First-principles data

compound	symmetry	system	theory	remark	electronic DOS in a window of about ±0.4 eV centered on the Fermi energy [states/eV per atom]
B1 HfN	-	-	PBE	-	0.307
ZrV2	No. 141	at a (001) biaxial strain of +2.4%	WC	-	1.831
L11 PtPd	-	Pd(Pt)^0, cell size N_atoms = 32	PBEsol	doubtful	1.556
TaW3Si8	No. 123	C(i)^0, cell size N_atoms = 24	r²SCAN	-	0.238
Mg6CuSb	Amm2	neutral Cu-on-Sb antisite, 32-atom cell	r²SCAN+SOC	-	0.340
La3Pd3As4	No. 220	Zn(Pd), 16.7% Zn-doped	PBEsol	-	0.636
La3Ag4Sn4	C2/m	Ba substituting for La (6-fold site), 1 in 9	PBEsol	-	0.332
NbWS3Se	No. 25	P(S) (site 2 of 3), 8.33% P-doped	PBE+D3(BJ)	-	0.460
Mo2V2Se3Te5	No. 6	-	LDA	-	0.494
A15 Nb3Sn	No. 223	V(Sn)^0, cell size N_atoms = 32	PBEsol	doubtful: the average over energy may be far from the value at the Fermi level itself, and can even change the other way	1.177
Ta2BP	R-3m	-	r²SCAN	-	0.355
WTiSe2Te2	P-6m2	P substituting for Se, 25% P	rev-vdW-DF2	-	0.668